crystal	system	functional	remark	¹H a_iso [MHz]	principal hyperfine parameter A_ii of ¹H (smallest in magnitude) [MHz]	¹H A-tensor principal value (middle by absolute value) [MHz]	¹H hyperfine coupling tensor principal component (largest in magnitude) [MHz]
amorphous indium-gallium oxide (1:1 In:Ga)	H atom (neighbours Ga at 1.63 Å (which has 2 O), In at 2.14 Å (5 O), In at 2.43 Å (5 O); nearest O at 2.57 and 2.63 Å) at an O vacancy holding one H (charge 0; as H on metal; the missing O was bonded to 3 In and 1 Ga; nearest metals Ga at 1.7 Å, In at 2.2 Å, In at 2.7 Å, In at 2.8 Å and Ga at 3.5 Å)	r2SCAN	not checked against measurements; a learned potential made the glass; this form is never the stable one in HSE06	138	133	135	144
amorphous mixed oxide of indium, gallium and zinc in the atomic proportions 1:2:1	H atom (neighbours Ga at 1.57 Å (which has 4 O); nearest O at 2.29 and 2.64 Å) at an O vacancy with one H 3.7 Å away (charge 0; as H on metal; the missing O was bonded to 1 In and 2 Ga; the metals nearest to the vacant site are In at 1.7 Å, Ga at 1.8 Å, In at 2.7 Å, Ga at 2.8 Å and Ga at 3.2 Å)	LAK on r²SCAN geometries	not checked against measurements; a learned potential made the glass; it may ionize in a larger cell; this form is never the stable one in HSE06	15.5	14.5	14.7	17.3
amorphous gallium-zinc oxide (1:2 Ga:Zn)	H atom (neighbours Ga at 1.62 Å (which has 3 O), Zn at 1.82 Å (3 O); nearest O at 2.81 and 2.84 Å) at an O vacancy holding one H (charge 0; as H on metal; the missing O was bonded to 1 Ga and 3 Zn; nearest metals Ga at 1.7 Å, Zn at 2.0 Å, Zn at 2.8 Å, Zn at 3.1 Å and Ga at 3.5 Å)	r2SCAN	not checked against measurements; a learned potential made the glass; the structure isn't a minimum in HSE06; it may ionize in a larger cell; this form is never the stable one in HSE06	5.0	3.9	4.0	7.0